crystal & space group & case & theory & remark & result \\
\hline
ScZr2MgN & P4/mmm & +1.6% biaxial strain in the (001) plane & DFT (r2SCAN) & - & mean atomic volume 18.7 Å³ per atom \\
orthorhombic AlSc2Y3N6 & Cmmm, No. 65 & - & PET-OMAD-S (machine-learned potential) & without LO-TO splitting & highest phonon wavenumber at q = 0 (without LO–TO splitting) 598 cm^-1 \\